Q: What does WC give for Cl3InTl (R3) (remark: doubtful: it includes the strain energy of another functional's geometry)?
A: The formation energy is -1.01 eV/atom.

Q: What does GGA-PBEsol give for AlGa6O12Sc (R-3)?
A: The formation energy is -2.21 eV/atom.

Q: What does BEEF-vdW give for ZrPt2Ag (I4/mmm) (remark: doubtful: it includes the strain energy of another functional's geometry)?
A: The formation energy is -0.70 eV/atom.

Task: estimate the r2SCAN+D3(BJ) result for BaBr4Sr3Te2 (Pm).
Answer: formation energy -2.38 eV/atom

Q: What does r2SCAN+SOC give for Al2Ru (P4/mmm)?
A: The formation energy is -0.55 eV/atom.

Q: What does revTPSS give for Ba2Sb2Sr (P-3m1) (remark: doubtful: it includes the strain energy of another functional's geometry)?
A: The formation energy is -1.07 eV/atom.

Q: What does PET-OMat-S+D3(BJ) (machine-learned potential) give for Cs2La2ZnCdSe6 (Amm2)?
A: The formation energy is -1.43 eV/atom.

Task: estimate the SCAN result for AsMg2Na2P (P4mm) (remark: doubtful: it includes the strain energy of another functional's geometry).
Answer: formation energy -0.76 eV/atom

Task: estimate the HSE06 result for AlCuV2 (I4/mmm) (remark: doubtful: it includes the strain energy of another functional's geometry).
Answer: formation energy -0.18 eV/atom

Q: What does LDA give for F6GeHg (R-3)?
A: The formation energy is -2.27 eV/atom.

Task: estimate the MS-B86bl result for Rh2Ta3Ti (P4mm).
Answer: formation energy -0.37 eV/atom

Task: estimate the HSE06 result for B2HfV (Amm2) (remark: doubtful: it includes the strain energy of another functional's geometry).
Answer: formation energy -0.79 eV/atom